Simulation summary

compound & symmetry & system & functional & remark & result \\
\hline
Ti6W3CoNi2 & Cmmm & - & r²SCAN & doubtful: the cells may be in different spin or electronic states, so their differences needn't come from the stated change & electronic density of states near the Fermi level (within about 0.4 eV) 0.856 states/eV per atom; Hill-averaged shear modulus G$_{H}$ 60.45 GPa; VRH-averaged elastic modulus E 163.5 GPa \\
trimanganese dinitride & - & (101) surface slab, ≈11 Å thick, Mn → Fe substitution at the outermost Mn sites & GGA-PBEsol & doubtful & ⟨d$_{NN}$⟩ 1.854 Å; thickness d from the bottommost to the topmost atom 9.139 Å; substituent–host NN distance in the slab 1.749 Å \\
Ga$_{13}$Pb$_{2}$As$_{12}$Sb$_{3}$ & No. 8 & small pair separation & MACE-MPA-0 (machine-learned potential) & - & pair binding energy (negative = bound) -0.124 eV \\
In$_{3}$GaSe$_{4}$ & No. 8 & point defect Zn$_{\mathrm{In}}$ (site 3 of 3), substituted fraction x = 1/12 & r2SCAN+D3(BJ) & - & substitutional energy 0.69 eV \\
LaAu$_{4}$AgGa$_{2}$ & No. 166 & point defect Cd$_{\mathrm{Ag}}$, substituted fraction x = 1/4 & r2SCAN+SOC & - & electronic density of states near the Fermi level (within about 0.4 eV) 0.358 states/eV per atom \\
Ba$_{6}$NiCu(10$\bar{1}$0) surface & No. 163 & thickness t = 13.2 Å & r²SCAN & - & work function Φ 2.33 eV \\
RbHgTlCl6 & P312 & (11-20) surface, 10.2 Å film & HSE06 & - & ionization potential (IP) 8.24 eV \\
cotunnite (plumbous chloride) & No. 62 & point defect Tl$_{\mathrm{Pb}}$, substituted fraction x = 1/8 & r2SCAN+rVV10 & - & net spin magnetic moment per cell 1 μ_B; largest local magnetic moment (spin contribution) 0.272 μ_B \\